Calculated properties

We ran r2SCAN on the (0001) surface plane of Ta4AlC3 MAX phase and found that its specific surface energy is 2.38 J/m².